DFT (r2SCAN) run on GeSrTl in P3m1 finished: formation energy = -0.43 eV/atom